Calculated properties

When Sc$_{Hf}$-Si$_{Hf}$ in orthorhombic HfO$_2$ (Pca2$_1$) (charge -2, spin 1/2, about C1 symmetry, nucleus: Sc with 7 O at 2.13 to 2.35 Å, part of the defect, 3.25 Å from the atom with the most spin) is calculated with r2SCAN on HSE06 geometries (remark: transition-metal guests' couplings missed their lab check; the electron may be partly the host's own), the isotropic component of the ⁴⁵Sc hyperfine interaction is 6.93 MHz and the b(⁴⁵Sc) (where A$_∥$ = a + 2b) is 1.30 MHz.
When a magnesium adatom on copper (110) is calculated with RPBE (remark: the same calculation in r2SCAN+rVV10 missed its lab check on metal adatoms), the adsorption energy relative to the free atom (negative = bound) is -1.570 eV.
We ran DFT (r2SCAN) on an In atom (bonded to 6 O; to 5 O without the defect; 3.48 Å from the defect) at an O vacancy (charge +2; the missing O was bonded to 3 Ga; nearest metals Ga at 1.8 Å, Ga at 2.3 Å, Ga at 2.4 Å, Ga at 2.5 Å and In at 3.5 Å) in amorphous In-Ga oxide (In:Ga = 1:5) (remark: not checked against measurements; a learned potential made the glass; without the cell's charged background, about 0.2 eV higher per unit of positive charge; with the core hole its sign may differ) and found that its In 1s binding energy shift in the initial-state approximation, relative to the In mean in the pristine film is 0.72 eV and its initial-state ΔBE(In 1s) vs. the same atom without the defect is 0.47 eV.
We ran ωB97X-D3(BJ) on the gas-phase reaction MoH2Cp2 + Si(NH2)(OSiH3)3 → MoH(NH2)Cp2 + SiH(OSiH3)3 (second reactant: a molecular model of an amino group on oxide; surface modeled: silicon oxynitride) and found that its Mo–H interatomic distance for the bond that reacts in the first reactant is 1.67 Å, its Mo–H Mayer bond order in the first reactant (reacting bond) is 0.84, its Hirshfeld charge of Mo in the first reactant is 0.35 e, its length of the reacting Si–N bond in the second reactant is 1.70 Å, its BO_Mayer(Si–N) of the reacting bond in reactant 2 is 1.31 and its Hirshfeld atomic charge of Si at the reaction center in reactant 2 is 0.58 e.
We ran rev-vdW-DF2 on Ru/Si-terminated CsCl-type RuSi(110) precovered with 12.3 O per nm², with SiH$_3$SiH$_2$SiH$_2$ adsorbed (0.97 nm² cell) (remark: the surface itself rearranges; the layer rearranges into a lower form than its reference; the search may have missed a lower arrangement of the layer; may include a further rebuilding of the surface) and found that its Bader net charge Q$_{ads}$ is 0.25 e, its change in surface work function after adsorption is -0.18 eV and its highest adsorbate normal-mode frequency (harmonic approximation) is 2180 cm⁻¹.
When Si$_{Ga}$-Ti$_{Ga}$ in beta-Ga$_2$O$_3$ (C2/m) (charge +1, at a 4-fold site of Ga and a 6-fold site of Ga, Cs symmetry, local vibrational mode: the 2nd highest of 4, mainly a stretch of O-Si) is calculated with PBEsol at r2SCAN's lattice (remark: its lab check passed, but had no case like this), the harmonic frequency ω is 865 cm⁻¹.
We ran hybrid DFT (HSE06) on an Y-decorated O vacancy (2 Y for 2 adjacent Hf) near the interface of m-HfO$_2$(001) on a-SiO$_2$ (0.7 Å into the monoclinic HfO2 from interface 1) (remark: one site in one model; shallow levels aren't counted) and found that its favored charge state at E$_F$ = E$_V$ of monoclinic HfO$_2$ is 0.00 e and its charge state of lowest formation energy, Fermi level at the CBM of monoclinic HfO$_2$ is -1 e.
When S at a vacancy trap site in cubic Al (Fm$\bar{3}$m) (S next to 9 Al) is calculated with DFT (r2SCAN) (remark: not checked against measurements), the ZPE-uncorrected E$_{bind}$(S_i–vacancy) with attraction taken as positive is 2.07 eV and the E$_b$ of interstitial S to the vacancy (with ZPE, E$_b$ > 0 for attraction) is 2.11 eV.
When H atom adsorbed on Ru(0001) at an I precoverage of 4.9 nm⁻² (1.02 nm² cell) is calculated with r2SCAN+rVV10//rev-vdW-DF2 (remark: the same calculation in rev-vdW-DF2 missed its lab check on clean surfaces), the energy of formation from H$_2$(g) is -0.43 eV and the adsorption energy difference from the bare surface (positive if weaker) is 0.29 eV.
We ran a mean-field microkinetic model on r2SCAN+rVV10//rev-vdW-DF2 (worse than guessing on published processes) on thermal ALD of CoSi2 on Co/Si-terminated CoSi2(110) from Co(EtCp)2, then Si2Cl6, then H2 (doses: 10 Pa for 2 s then 100 Pa for 10 s then 100 Pa for 10 s, with 5 s purges) (remark: this model missed its lab check; growth from the precursor alone may be false; the model has no sink for the precursor's carbon, so any that stays limits growth; no growth of CoSi2; that may be false, as this functional puts deposition too far uphill; not yet steady) and found that its net growth per cycle of cobalt at a deposition temperature of 200 °C is 0.030 atoms/nm² and its net growth per cycle of silicon at a deposition temperature of 200 °C is 0.00 atoms/nm².
When the reaction SiBr2CH3* → SiBrCH3* + Br* on Mo(110) is calculated with optB88-vdW//rev-vdW-DF2 (remark: not checked against measurements), the reaction energy E$_{rxn}$, non-interacting separate adsorbates is -1.87 eV.
We ran HSE06 ΔSCF on r2SCAN+rVV10 geometries on a C atom (bonded to O and 2 C, and to As of the surface) of intact adsorbed hexafluoroacetylacetone (enol) on bare GaAs(110) surface (coverage 0.74 per nm²) (remark: not checked against measurements) and found that its C 1s ΔBE (ref. C in gas-phase hfacH, bonded to O and 2 C, bonds to non-H atoms 1.31, 1.36 and 1.52 Å) is -2.81 eV.
We ran DFT (r2SCAN) on vacancy-mediated Re diffusion in cubic AlOs (Pm$\bar{3}$m) (starting from Re on Os's site and a vacancy of Os, whose lowest pair has Re moved to Al's site) and found that its Bader charge of Re in the lowest-energy configuration is 0.01 e, its local magnetic moment on Re in the most stable configuration is 0 Bohr magnetons, its ground-state relaxation volume is 2.0 Å^3, its closest Re-Os contact in the lowest-energy structure is 2.50 Å and its closest Re-Al contact in the lowest-energy structure is 2.69 Å.
When Ca$_{Al}$-Hf$_{Al}$ in AlN (charge -1, spin 1/2, about C1 symmetry, nucleus: N with 4 Al at 1.87 to 1.90 Å, 3.59 Å from the atom with the most spin) is calculated with hybrid DFT (HSE06), the ¹⁴N A-tensor eigenvalue of smallest magnitude is 18.7 MHz, the nitrogen-14 hyperfine interaction tensor eigenvalue with the middle absolute value is 18.7 MHz, the A(¹⁴N) principal value (largest in magnitude) is 23.1 MHz and the core contribution to A$_{iso}$(¹⁴N) is -0.97 MHz.
When an O atom (bonded to 2 Ga and 1 Zn; 3.10 Å from the defect) at interstitial H (charge -1; as a hydroxyl; nearest metals Zn at 2.6 Å, Zn at 2.7 Å, Ga at 2.7 Å, In at 2.8 Å and Ga at 2.9 Å) in amorphous In-Ga-Zn oxide (In:Ga:Zn = 1:3:2) is calculated with LAK on r2SCAN geometries (remark: such values missed their lab check; a learned potential made the glass; metals trap two of the electrons, and in HSE06 such forms are almost never as stable as charge +1; the sign means little, as η is near 1), the ¹⁷O QCC (C_Q) is 5.05 MHz.
We ran hybrid DFT (HSE06) on Fe on Ga's site next to interstitial Li in wurtzite GaN (P63mc) (charge +1, spin 5/2, about Cs symmetry, nucleus: Ga with 4 N at 1.94 to 1.95 Å, 3.19 Å from the atom with the most spin, mean of 2 alike, the lower in isotropic coupling's size of 2 such) (remark: the isotropic part lacks core polarization) and found that its Fermi contact term for ⁶⁹Ga is 6.04 MHz and its axial hyperfine coupling constant b of ⁶⁹Ga (with A∥ = a + 2b) is 1.02 MHz.